Computed values

- a-InZnO (In:Zn = 1:1), O atom (bonded to 4 In; 3.99 Å from the defect) at interstitial H (charge -1; as a hydroxyl; nearest metals In at 2.3 Å, In at 2.7 Å, Zn at 2.8 Å, In at 2.8 Å and Zn at 3.0 Å): DFT-r2SCAN (remark: such values missed their lab check; a learned potential made the glass; it may ionize in a larger cell; metals trap two of the electrons, and in HSE06 such forms are almost never as stable as charge +1; includes a lasting rearrangement of the glass) NQCC C_Q for ¹⁷O 2.59 MHz, EFG asymmetry parameter η 0.25
- amorphous multicomponent oxide with In, Ga and Zn cations in a mole ratio of 2:1:2, O atom (bonded to 2 In, 1 Ga and 1 Zn; to 2 In and 1 Ga without the defect; 1.72 Å from the defect) at interstitial H (charge -1; as a hydroxyl; nearest metals Ga at 2.3 Å, In at 2.4 Å, In at 2.6 Å, Zn at 2.7 Å and In at 2.9 Å): HSE06 on r2SCAN geometries (remark: such values missed their lab check; a learned potential made the glass; metals trap two of the electrons, and in HSE06 such forms are almost never as stable as charge +1) NQCC C_Q for ¹⁷O -4.01 MHz
- a-InGaO (In:Ga = 2:1), O atom (bonded to 2 In and 2 Ga at 1.84 to 2.59 Å), pristine, quenched model 2: DFT-r2SCAN (remark: such values missed their lab check; a learned potential made the glass) NQCC C_Q for ¹⁷O 4.00 MHz, EFG asymmetry parameter η 0.61
- InGaZnO4 in the amorphous phase, O atom (bonded to 2 In and 1 Ga; 2.53 Å from the defect) at an O vacancy holding two H (charge +2; as one H on metal and a hydroxyl; the missing O was bonded to 2 Ga and 1 Zn; nearest metals Ga at 1.8 Å, Ga at 1.9 Å, Zn at 2.5 Å, Zn at 3.9 Å and Ga at 3.9 Å): LAK on r2SCAN geometries (remark: such values missed their lab check; a learned potential made the glass) NQCC C_Q for ¹⁷O 4.01 MHz
- amorphous multicomponent oxide with In, Ga and Zn cations in a mole ratio of 3:1:1, O atom (bonded to 1 In, 1 Ga and 2 Zn; 2.77 Å from the defect) at an O vacancy holding one H (charge -1; as H on metal; the missing O was bonded to 2 In and 1 Zn; nearest metals Ga at 1.1 Å, Zn at 1.8 Å, Zn at 2.0 Å, In at 3.3 Å and Zn at 3.4 Å): DFT-r2SCAN (remark: such values missed their lab check; a learned potential made the glass; it may ionize in a larger cell; metals trap two of the electrons, and in HSE06 such forms are almost never as stable as charge +1) NQCC C_Q for ¹⁷O 3.30 MHz, EFG asymmetry parameter η 0.89
- amorphous In-Ga-Zn oxide (In:Ga:Zn = 1:3:6), O atom (bonded to 1 Ga and 2 Zn; 3.18 Å from the defect) at interstitial H (charge -1; as a hydroxyl; nearest metals Zn at 2.4 Å, Ga at 2.4 Å, Zn at 2.6 Å, Ga at 2.9 Å and Zn at 3.2 Å): HSE06 on r2SCAN geometries (remark: such values missed their lab check; a learned potential made the glass; it may ionize in a larger cell; metals trap two of the electrons, and in HSE06 such forms are almost never as stable as charge +1) NQCC C_Q for ¹⁷O 5.41 MHz
- a-InGaO (In:Ga = 1:1), O atom (bonded to 1 In and 2 Ga; to 2 In and 2 Ga without the defect; 3.35 Å from the defect) at interstitial H (charge +1; as a hydroxyl; nearest metals In at 2.7 Å, In at 2.7 Å, Ga at 2.8 Å, In at 2.8 Å and In at 2.9 Å): HSE06 on r2SCAN geometries (remark: such values missed their lab check; a learned potential made the glass; includes a lasting rearrangement of the glass) NQCC C_Q for ¹⁷O 4.31 MHz
- a-InZnO (In:Zn = 1:3), O atom (bonded to 1 In and 3 Zn at 1.95 to 2.17 Å), pristine, quenched model 1: DFT-r2SCAN (remark: such values missed their lab check; a learned potential made the glass) NQCC C_Q for ¹⁷O -1.33 MHz, EFG asymmetry parameter η 0.34